First-principles data

SiNH6F (R3m) by r²SCAN+D3(BJ) => median energy of optical transitions 10.84 eV
chalcopyrite magnesium silicon arsenide (I-42d) by HLE17 => median energy of optical transitions 4.677 eV
GeO2Sn (Pc) by HSE06+BSE => median energy of optical transitions 4.295 eV
Cd4SSeTe2 (I-42m) by GGA-PBEsol => median energy of optical transitions 4.065 eV, harmonic mean of the directional hole effective masses 0.130 m₀
BiCl6CsMg (P312), under an applied pressure of 3 GPa by LAK => median energy of optical transitions 9.501 eV
Na2S4TaV (P-62m) by GGA-PBEsol (remark: doubtful: two programs disagree under PBEsol) => median energy of optical transitions 2.922 eV
As2O8PbTi (C2/m), same cell size and shape as BaTiAs2O8 by r²SCAN => median energy of optical transitions 6.953 eV
Sc4TeSe5 (C2) by r²SCAN => median energy of optical transitions 3.724 eV
Cu2CdSiTe4 (Ama2) by HSE => median energy of optical transitions 4.675 eV, ΔE vs. I-42m order 26.25 meV/atom
Li2BaSiO4 (I-42m), -1% biaxial strain in the (100) plane by GGA-PBEsol => median energy of optical transitions 10.44 eV, elastic strain energy 1.261 meV/atom, avg. in-plane stress (+ = tension) -1.455 GPa
antimony(III) sulfide (R-3c), under an applied pressure of 0.5 GPa by TM => median energy of optical transitions 3.668 eV
Al2Ga2MgO8Zn (Imm2), (001) plane strained biaxially by -1.5% by r²SCAN+D4 => median energy of optical transitions 12.20 eV, elastic strain energy 3.998 meV/atom, avg. in-plane stress (+ = tension) -4.119 GPa